First-principles data

formula	case	theory	remark	result
HfO₂ (Pca2₁) doped with Si at 3.12% of the cation sublattice	at zero stress, single quasirandom Hf₃₁SiO₆₄ supercell without domain walls, tensor axes: 1 long axis, 3 along P (P = 0 in fluorite)	r2SCAN	not checked against measurements	elastic constant C11 327 GPa; elastic constant C22 387 GPa; elastic constant C33 398 GPa; elastic constant C23 127 GPa; elastic constant C13 91 GPa; elastic constant C12 118 GPa
zinc- and zirconium-codoped wurtzite AlN, with 12.5% and 12.5% of cation sites occupied, respectively	zero stress, one Al₃₆Zn₆Zr₆N₄₈ special quasirandom structure (SQS), single-domain	HSE06	not checked against measurements	elastic constant C11 338 GPa; elastic constant C12 146 GPa; elastic constant C13 120 GPa; elastic constant C33 269 GPa; elastic constant C44 102 GPa
lithium- and scandium-codoped wurtzite ZnO, with 4.17% and 4.17% of cation sites occupied, respectively	zero stress, one Zn₄₄Li₂Sc₂O₄₈ special quasirandom structure (SQS), single-domain	HSE06	not checked against measurements	elastic constant C11 202 GPa; elastic constant C12 114 GPa; elastic constant C13 99 GPa; elastic constant C33 198 GPa; elastic constant C44 42 GPa
cation-deficient wurtzite Al₀.₆₇Sc₀.₃₃N with 4.17% of cation sites vacant to compensate Si on 12.5% of cation sites	zero stress, one Al₂₄Sc₁₆Si₆N₄₈ special quasirandom structure (SQS), single-domain	r²SCAN+rVV10	not checked against measurements	elastic constant C11 287 GPa; elastic constant C12 137 GPa; elastic constant C13 117 GPa; elastic constant C33 224 GPa; elastic constant C44 93 GPa
wurtzite Al₀.₆₇Sc₀.₃₃N alloyed with Ga at 8.33% of the cation sites	film orientation (0001), +1% biaxial strain, single quasi-random Al₂₈Sc₁₆Ga₄N₄₈ supercell, mono-domain	PBEsol	not checked against measurements	elastic constant C11 286 GPa; elastic constant C12 143 GPa; elastic constant C13 129 GPa; elastic constant C33 165 GPa; elastic constant C44 101 GPa
wurtzite Al0.75Sc0.25N with P on 8.33% of the anion sites	stress-free, one quasi-random Al36Sc12P4N44 cell, single domain	LDA	not checked against measurements	elastic constant C11 305 GPa; elastic constant C12 155 GPa; elastic constant C13 117 GPa; elastic constant C33 231 GPa; elastic constant C44 94 GPa
polar orthorhombic (Pca21) Hf0.5Zr0.5O2 with Y on 12.5% of the cation sites, Ge on 6.25% of the cation sites and compensating vacancies on 3.12% of the O sites	stress-free, one quasi-random Hf13Zr13Y4Ge2O62 cell, single domain, axis 1 the long one and 3 along the polarization as counted from fluorite	PBEsol	not checked against measurements	elastic constant C11 312 GPa; elastic constant C22 353 GPa; elastic constant C33 339 GPa; elastic constant C23 115 GPa; elastic constant C13 96 GPa; elastic constant C12 122 GPa
wurtzite Al0.75Sc0.25N with B on 8.33% of the cation sites	(0001) film at 0% biaxial strain, one quasi-random Al32Sc12B4N48 cell, single domain	r2SCAN	not checked against measurements	elastic constant C11 303 GPa; elastic constant C12 137 GPa; elastic constant C13 121 GPa; elastic constant C33 248 GPa; elastic constant C44 101 GPa
Hf₀.₅Zr₀.₅O₂:Ca (Pca2₁, 6.25% cation-site substitution, 3.12% of O sites vacant for charge balance)	at zero stress, single quasirandom Hf₁₅Zr₁₅Ca₂O₆₂ supercell without domain walls, tensor axes: 1 long axis, 3 along P (P = 0 in fluorite)	HSE06	not checked against measurements	elastic constant C11 337 GPa; elastic constant C22 379 GPa; elastic constant C33 385 GPa; elastic constant C23 127 GPa; elastic constant C13 105 GPa; elastic constant C12 133 GPa
AlN (wurtzite), B content 25% of all cation sites, B in alternate (0001) layers only	monodomain state, Al₃₆B₁₂N₄₈ cell at its equilibrium lattice parameters	HSE06	not checked against measurements	elastic constant C11 401 GPa; elastic constant C12 137 GPa; elastic constant C13 124 GPa; elastic constant C33 429 GPa; elastic constant C44 132 GPa
Hf₀.₅Zr₀.₅O₂:La (Pca2₁, 12.5% cation-site substitution, 3.12% of O sites vacant for charge balance)	(001)-oriented film, ε = +2% (biaxial), one Hf₁₄Zr₁₄La₄O₆₂ special quasirandom structure, monodomain, x1 along the long cell axis, x3 along P referenced to fluorite	r²SCAN+rVV10	not checked against measurements; the polar phase is strongly distorted	elastic constant C11 234 GPa; elastic constant C22 328 GPa; elastic constant C33 338 GPa; elastic constant C23 116 GPa; elastic constant C13 88 GPa; elastic constant C12 79 GPa
polar orthorhombic (Pca21) ZrO2 with Ga on 6.25% of the cation sites and compensating vacancies on 1.56% of the O sites	(001) film at +2% biaxial strain, one quasi-random Zr30Ga2O63 cell, single domain, axis 1 the long one and 3 along the polarization as counted from fluorite	r2SCAN	not checked against measurements; the polar phase is strongly distorted	elastic constant C11 198 GPa; elastic constant C22 342 GPa; elastic constant C33 351 GPa; elastic constant C23 113 GPa; elastic constant C13 65 GPa; elastic constant C12 56 GPa
magnesium- and germanium-codoped wurtzite GaN, with 4.17% and 4.17% of cation sites occupied, respectively	zero stress, one Ga₄₄Mg₂Ge₂N₄₈ special quasirandom structure (SQS), single-domain	r²SCAN+rVV10	not checked against measurements	elastic constant C11 357 GPa; elastic constant C12 134 GPa; elastic constant C13 97 GPa; elastic constant C33 392 GPa; elastic constant C44 95 GPa
Pca2₁ HfO₂ with Si on 3.12% and Sn on 3.12% of the cation sites	at zero stress, single quasirandom Hf₃₀SiSnO₆₄ supercell without domain walls, tensor axes: 1 long axis, 3 along P (P = 0 in fluorite)	LDA	not checked against measurements	elastic constant C11 370 GPa; elastic constant C22 401 GPa; elastic constant C33 398 GPa; elastic constant C23 139 GPa; elastic constant C13 117 GPa; elastic constant C12 144 GPa
Hf₀.₅Zr₀.₅O₂:Dy (Pca2₁, 12.5% cation-site substitution, 3.12% of O sites vacant for charge balance)	at zero stress, single quasirandom Hf₁₄Zr₁₄Dy₄O₆₂ supercell without domain walls, tensor axes: 1 long axis, 3 along P (P = 0 in fluorite)	r²SCAN+rVV10	not checked against measurements	elastic constant C11 336 GPa; elastic constant C22 380 GPa; elastic constant C33 384 GPa; elastic constant C23 133 GPa; elastic constant C13 118 GPa; elastic constant C12 147 GPa
wurtzite Al0.67Sc0.33N with Mg on 4.17% of the cation sites and Hf on 4.17% of the cation sites	stress-free, one quasi-random Al28Sc16Hf2Mg2N48 cell, single domain	r2SCAN	not checked against measurements	elastic constant C11 296 GPa; elastic constant C12 145 GPa; elastic constant C13 132 GPa; elastic constant C33 192 GPa; elastic constant C44 100 GPa
ZrO₂ (Pca2₁) doped with Ti at 12.5% of the cation sublattice	(111)-oriented film, ε = -2% (biaxial), one Zr₂₈Ti₄O₆₄ special quasirandom structure, monodomain, x1 along the long cell axis, x3 along P referenced to fluorite	r2SCAN	not checked against measurements	elastic constant C11 339 GPa; elastic constant C22 379 GPa; elastic constant C33 364 GPa; elastic constant C23 116 GPa; elastic constant C13 87 GPa; elastic constant C12 129 GPa
zinc- and tantalum-codoped wurtzite AlN, with 4.17% and 2.08% of cation sites occupied, respectively	zero stress, one Al₄₅Zn₂TaN₄₈ special quasirandom structure (SQS), single-domain	r2SCAN	not checked against measurements	elastic constant C11 390 GPa; elastic constant C12 137 GPa; elastic constant C13 108 GPa; elastic constant C33 364 GPa; elastic constant C44 117 GPa
calcium- and tantalum-codoped wurtzite GaN, with 8.33% and 4.17% of cation sites occupied, respectively	zero stress, one Ga₄₂Ca₄Ta₂N₄₈ special quasirandom structure (SQS), single-domain	LDA	not checked against measurements	elastic constant C11 310 GPa; elastic constant C12 133 GPa; elastic constant C13 113 GPa; elastic constant C33 315 GPa; elastic constant C44 81 GPa
wurtzite GaN alloyed with Sc at 16.7% of the cation sites	film orientation (0001), -1% biaxial strain, single quasi-random Ga₄₀Sc₈N₄₈ supercell, mono-domain	PBEsol	not checked against measurements	elastic constant C11 313 GPa; elastic constant C12 144 GPa; elastic constant C13 115 GPa; elastic constant C33 316 GPa; elastic constant C44 76 GPa
polar orthorhombic (Pca21) Hf0.5Zr0.5O2 with La on 6.25% of the cation sites and compensating vacancies on 1.56% of the O sites	(111) film at -3% biaxial strain, one quasi-random Hf15Zr15La2O63 cell, single domain, axis 1 the long one and 3 along the polarization as counted from fluorite	LDA	not checked against measurements	elastic constant C11 415 GPa; elastic constant C22 388 GPa; elastic constant C33 386 GPa; elastic constant C23 140 GPa; elastic constant C13 166 GPa; elastic constant C12 187 GPa
wurtzite GaN with Y on 33.3% of the cation sites	(0001) film at +3% biaxial strain, one quasi-random Ga32Y16N48 cell, single domain	r²SCAN+rVV10	not checked against measurements	elastic constant C11 213 GPa; elastic constant C12 108 GPa; elastic constant C13 103 GPa; elastic constant C33 198 GPa; elastic constant C44 77 GPa
Hf₀.₅Zr₀.₅O₂:Pb (Pca2₁, 9.38% cation-site substitution, 4.69% of O sites vacant for charge balance)	at zero stress, single quasirandom Zr₁₅Hf₁₄Pb₃O₆₁ supercell without domain walls, tensor axes: 1 long axis, 3 along P (P = 0 in fluorite)	PBEsol	not checked against measurements	elastic constant C11 297 GPa; elastic constant C22 281 GPa; elastic constant C33 299 GPa; elastic constant C23 88 GPa; elastic constant C13 89 GPa; elastic constant C12 106 GPa
Hf₀.₅Zr₀.₅O₂:Ca (Pca2₁, 3.12% cation-site substitution, 1.56% of O sites vacant for charge balance)	(001)-oriented film, ε = +2% (biaxial), one Zr₁₆Hf₁₅CaO₆₃ special quasirandom structure, monodomain, x1 along the long cell axis, x3 along P referenced to fluorite	LDA	not checked against measurements	elastic constant C11 315 GPa; elastic constant C22 369 GPa; elastic constant C33 347 GPa; elastic constant C23 116 GPa; elastic constant C13 102 GPa; elastic constant C12 109 GPa